Computed values

formula & symmetry & system & functional & linear expansion coefficient α at 300 K from uMLIP molecular dynamics [ppm/K] \\
\hline
VTi$_5$C$_5$ & C2/m & temperature: 1600 & PET-MAD, by classical dynamics at 300 K & 7.2 \\
NbIrGe & Pnma & temperature: 1600 & PET-MAD, by classical dynamics at 300 K & 10.3 \\